Calculated properties

LaMg8Al4 (321) (I4/mmm) was studied in r2SCAN, where its surface formation energy equals 0.9 J/m2.